Calculated properties

α-cristobalite SiO₂(101) surface with 4.9 single silanol groups per nm², band of the umbrella of CH3 bonded to Ga (2 modes per cell) at the reacting site after the step O-H* + GaMe3 → O-GaMe2* + CH4, 1.6 nm² cell by rev-vdW-DF2 (remark: such values missed their lab check in r2SCAN+rVV10; the product may have lower forms) => harmonic wavenumber (intensity-weighted mean) 1198 cm-1
otherwise H-passivated Si(001)-(2×1) surface, band of the Ge-N stretch of NH2 bonded to Ge (mixed with the wag of NH2 bonded to Ge; the lower in wavenumber of 2 such; one mode per cell) at the reacting site after the step NH3(g) → NH2* + H* (at the two atoms of one dimer (bare Ge and bare Ge)), 2.4 nm² cell by rev-vdW-DF2 (remark: the product may have lower forms) => harmonic wavenumber 502 cm-1
β-Si₃N₄(0001) surface terminated with 6.0 NH₂ and 6.0 NH per nm², band of the scissor of NH2 bonded to two Si (one mode per cell) at the reacting site after the step N-H* + MoCl5 → N-MoCl4* + HCl, 1.5 nm² cell by DFT-PBEsol (remark: such values missed their lab check in r2SCAN+rVV10; the product may have lower forms) => harmonic wavenumber 1534 cm-1